Simulation summary

[DFT (PBE)] indium monoantimonide-IV in Cmcm, No. 63: DOS near E_F (about ±0.4 eV) = 0.374 states/eV per atom